Calculated properties

With DD-RSH-CAM, we obtain for the point defect Br$_{\mathrm{O}}$ in cubic SrTiO$_3$ a r$_{min}$(Br–Ti), charge state q = +1 of 2.39 Å and an off-centre displacement of the Br atom at charge +1 of 0.32 Å.